Computed values

| Crystal | Space group | System | Theory | Remark | Result |
|---|---|---|---|---|---|
| MgRhZn | No. 107 | - | r2SCAN | - | lattice constant a 3.131 Å; lattice constant c 9.118 Å |
| MgMnIn4S8 | No. 160 | Sn(In) center (4-fold site), 1 in 8 | PBEsol | not the ground state | density of states within about 0.4 eV of the Fermi level 0.145 states/eV per atom; spin polarisation near the Fermi level 22.24 %; net spin moment of the cell 8.922 μB; largest spin moment on one atom 4.246 μB |